Computed values

According to r²SCAN, Mg at the Σ9 symmetric tilt GB in fcc Ir with boundary plane (114) and tilt axis [1-10] (0.8 at/nm² of solute) (remark: this method missed its lab check; a lower structure may exist) has an E_seg at the most stable site (reference: most stable site in bulk Ir, negative = bound) of -0.73 eV.